the reaction SiHCl3* → SiHCl2* + Cl* on Si-terminated MnP-type RhSi(011) (axes b < a < c) precovered with 10.1 F per nm² (1.58 nm² cell) was studied in rev-vdW-DF2 (remark: the layer has a lower arrangement that the search missed; the surface itself rearranges; counts from the reactant's rearranged layer; the top may be too high, as its layer is in a higher form than the reactant's; may include a further rebuilding of the surface), where its Cl-Si distance in the transition state (breaking bond) equals 2.52 Å, its magnitude of the transition state's imaginary frequency (rigid slab) equals 154 cm-1, its net Bader charge on the adsorbate in the transition state equals -0.18 e and its zero-point correction to the forward barrier equals -0.03 eV.
the reaction SiCl4* → SiCl3* + Cl* on Si-terminated IrSi(011) (axes b < a < c) precovered with 3.8 PF3 per nm² (1.57 nm² cell) was studied in rev-vdW-DF2, where its Cl-Si distance in the transition state (breaking bond) equals 2.35 Å, its magnitude of the transition state's imaginary frequency (rigid slab) equals 147 cm-1, its net Bader charge on the adsorbate in the transition state equals -0.27 e and its zero-point correction to the forward barrier equals -0.02 eV.